Q: What does PBEsol on HSE06 geometries give for a complex of a substitutional silicon impurity at the gallium site and zinc on the gallium site in monoclinic InGaZnO4 (P2/m, monoclinic) (Ga and Zn ordered in rows, charge +1, spin 1/2, about C1 symmetry, nucleus: Zn with 5 O at 1.95 to 2.17 Å, part of the defect, 2.15 Å from the atom with the most spin) (remark: the sign means little, as η is near 1)?
A: The eQV_zz/h (⁶⁷Zn) is 13.4 MHz.

Task: estimate the r2SCAN+rVV10 result for the reaction Hf* + F* + HCl(g) → HfCl* + HF(g) at a top Hf atom (originally bonded to 6 F) on HfF4(100) surface (1.52 nm² supercell) (remark: not checked against measurements).
Answer: reaction energy of the ligand's uptake 0.24 eV

Task: estimate the r2SCAN meta-GGA result for a Ga atom (bonded to 5 O; 3.67 Å from the defect) at interstitial H (charge -1; as a hydroxyl; nearest metals Ga at 2.4 Å, Ga at 2.5 Å, Ga at 2.9 Å, In at 3.1 Å and Ga at 3.3 Å) in amorphous mixed oxide of indium, gallium and zinc in the atomic proportions 1:4:1 (remark: not checked against measurements; a learned potential made the glass; metals trap two of the electrons, and in HSE06 such forms are almost never as stable as charge +1; without the cell's charged background, about 0.2 eV higher per unit of positive charge; with the core hole its sign may differ).
Answer: initial-state Ga 1s core-level binding energy shift relative to the Ga average in the defect-free film -0.47 eV and initial-state ΔBE(Ga 1s) vs. the same atom without the defect -0.09 eV

Q: What does DFT-LDA give for tetragonal (P42/nmc) HfO2 with Mg on 3.12% of the cation sites and compensating vacancies on 1.56% of the O sites (clamped to the polar phase's (001) plane at -3% biaxial strain, in its own lowest orientation, one quasi-random Hf31MgO63 cell) (remark: not checked against measurements; the tetragonal cell is distorted, and is tetragonal only on average)?
A: The short lattice constant of the pseudocubic cell is 4.826 Å, the intermediate pseudocubic lattice constant is 5.019 Å and the longest pseudocubic lattice constant is 5.172 Å.

Q: What does r2SCAN-D4//ωB97X-D3(BJ) give for the gas-phase dissociative ionization e⁻ + MoCl(NCMe)2 → MoCl(NCMe)⁺ + MeCN + 2 e⁻ (NCMe: acetonitrile) (remark: not checked against measurements)?
A: The thermochemical threshold at 0 K is 7.22 eV.

Q: What does optB88-vdW//r2SCAN+rVV10 give for the reaction C2H3O2* → C2H3O* + O* at a full inhibitor layer of acetic acid (bound by AcOH → C2H3O2* + ½ H2; 7.6 per nm²) on clean (0001) facet of Ru (surface cell area 1.57 nm²) (remark: r2SCAN+rVV10 missed its lab check on layers' densities and losses; other bonds change too; the products may lie far above their lowest places)?
A: The energy of reaction to the adsorbed products is 2.04 eV.

Task: estimate the HSE06-D3(BJ)//r2SCAN+rVV10 result for Mo(CO)6 adsorbed on a full inhibitor layer of ethanol (bound by EtOH + OH* → C2H5O* + H2O; 5.4 per nm²) on amorphous Al2O3 with 7.2 OH per nm² (1.11 nm² cell) (remark: not checked against measurements; one patch of a glass that a learned potential made; the slab has a lower form).
Answer: molecular E_ads, negative for exothermic adsorption -0.60 eV

Task: estimate the LAK on r2SCAN geometries result for a metal with a share of the trapped electrons at an O vacancy holding one H (charge -1; with two electrons trapped on metals) in amorphous mixed oxide of indium, gallium and zinc in the atomic proportions 1:2:1 (remark: such values missed their lab check; a learned potential made the glass; some sites may ionize in a larger cell; some sites aren't minima in HSE06; some sites include a lasting rearrangement of the glass; most sites are probably less stable than at charge +1).
Answer: absolute ⁷¹Ga C_Q (mean of 8 sites where that metal is Ga) 22.7 MHz, ⁷¹Ga QCC magnitude (C_Q), min. of 8 sites where the metal is Ga 9.7 MHz, largest magnitude of the ⁷¹Ga quadrupole coupling constant C_Q over 8 sites where the metal is Ga 33.3 MHz and 1σ dispersion of the absolute quadrupole coupling constant C_Q of gallium-71 over 8 sites occupied by gallium 8.1 MHz